Computed values

When Ga$_2$PtSrSi in Imm2, orthorhombic is calculated with DFT-r2SCAN, the interband imaginary permittivity ε″ at 0.5 eV is 25, the interband imaginary permittivity ε″ at 0.75 eV is 21, the interband imaginary permittivity ε″ at 1 eV is 28, the interband imaginary permittivity ε″ at 1.25 eV is 23, the interband imaginary permittivity ε″ at 1.5 eV is 15 and the interband imaginary permittivity ε″ at 2 eV is 17. We ran DFT-r2SCAN on Ba2SrAg2 in P4/mbm and found that its interband imaginary permittivity ε″ at 3 eV is 5.3 and its interband imaginary permittivity ε″ at 5 eV is 2.6. We ran DFT-r2SCAN on SnNiMg$_{14}$ in Amm2, orthorhombic and found that its interband imaginary permittivity ε″ at 0.5 eV is 145, its interband imaginary permittivity ε″ at 0.75 eV is 95, its interband imaginary permittivity ε″ at 1 eV is 74, its interband imaginary permittivity ε″ at 1.25 eV is 59, its interband imaginary permittivity ε″ at 1.5 eV is 40 and its interband imaginary permittivity ε″ at 2 eV is 18. When La6GaAl2 in Immm is calculated with DFT-r2SCAN, the interband imaginary permittivity ε″ at 3 eV is 8.9 and the interband imaginary permittivity ε″ at 5 eV is 4.8. When Ir$_2$EuGe$_2$ in I4/mmm, tetragonal is calculated with DFT-r2SCAN, the interband imaginary permittivity ε″ at 0.5 eV is 25, the interband imaginary permittivity ε″ at 0.75 eV is 30, the interband imaginary permittivity ε″ at 1 eV is 24, the interband imaginary permittivity ε″ at 1.25 eV is 19, the interband imaginary permittivity ε″ at 1.5 eV is 18 and the interband imaginary permittivity ε″ at 2 eV is 14. We ran DFT-r2SCAN on MgCoRhSi in F-43m and found that its interband imaginary permittivity ε″ at 3 eV is 10 and its interband imaginary permittivity ε″ at 5 eV is 7.7. We ran DFT-r2SCAN on Pd2PtZn5 in I4/mmm and found that its interband imaginary permittivity ε″ at 3 eV is 7.3 and its interband imaginary permittivity ε″ at 5 eV is 6.6. When Sn$_2$Ni$_2$Ce in I4/mmm, tetragonal is calculated with DFT-r2SCAN, the interband imaginary permittivity ε″ at 3 eV is 11 and the interband imaginary permittivity ε″ at 5 eV is 11. When Ga$_2$ZnFeSr in P4/mmm, tetragonal is calculated with DFT-r2SCAN, the interband imaginary permittivity ε″ at 0.5 eV is 19, the interband imaginary permittivity ε″ at 0.75 eV is 21, the interband imaginary permittivity ε″ at 1 eV is 17, the interband imaginary permittivity ε″ at 1.25 eV is 15, the interband imaginary permittivity ε″ at 1.5 eV is 21 and the interband imaginary permittivity ε″ at 2 eV is 27. When W$_6$Nb$_5$Ta in Immm, orthorhombic is calculated with DFT-r2SCAN, the interband imaginary permittivity ε″ at 3 eV is 20 and the interband imaginary permittivity ε″ at 5 eV is 24. When Ru$_5$Y$_2$GeSi$_2$ in P4/mbm, tetragonal is calculated with DFT-r2SCAN, the interband imaginary permittivity ε″ at 3 eV is 18 and the interband imaginary permittivity ε″ at 5 eV is 12. We ran DFT-r2SCAN on ZnZr$_6$Te$_2$ in P$\bar{6}$2m, hexagonal and found that its interband imaginary permittivity ε″ at 0.5 eV is 42, its interband imaginary permittivity ε″ at 0.75 eV is 59, its interband imaginary permittivity ε″ at 1 eV is 40, its interband imaginary permittivity ε″ at 1.25 eV is 40, its interband imaginary permittivity ε″ at 1.5 eV is 29 and its interband imaginary permittivity ε″ at 2 eV is 22. When SnIn$_6$Mg in P4/mmm, tetragonal is calculated with DFT-r2SCAN, the interband imaginary permittivity ε″ at 3 eV is 4.5 and the interband imaginary permittivity ε″ at 5 eV is 0.91. We ran DFT-r2SCAN on Nb$_4$BC$_2$ in Cmcm, orthorhombic and found that its interband imaginary permittivity ε″ at 0.5 eV is 55, its interband imaginary permittivity ε″ at 0.75 eV is 44, its interband imaginary permittivity ε″ at 1 eV is 43, its interband imaginary permittivity ε″ at 1.25 eV is 37, its interband imaginary permittivity ε″ at 1.5 eV is 36 and its interband imaginary permittivity ε″ at 2 eV is 23. When Al$_2$Pd$_4$Y$_3$ in C2/m, monoclinic is calculated with DFT-r2SCAN, the interband imaginary permittivity ε″ at 0.5 eV is 102, the interband imaginary permittivity ε″ at 0.75 eV is 55, the interband imaginary permittivity ε″ at 1 eV is 29, the interband imaginary permittivity ε″ at 1.25 eV is 22, the interband imaginary permittivity ε″ at 1.5 eV is 17 and the interband imaginary permittivity ε″ at 2 eV is 10. We ran DFT-r2SCAN on Sm₂InGe₂ in P4/mbm and found that its interband imaginary permittivity ε″ at 0.5 eV is 30, its interband imaginary permittivity ε″ at 0.75 eV is 23, its interband imaginary permittivity ε″ at 1 eV is 26, its interband imaginary permittivity ε″ at 1.25 eV is 28, its interband imaginary permittivity ε″ at 1.5 eV is 24 and its interband imaginary permittivity ε″ at 2 eV is 25.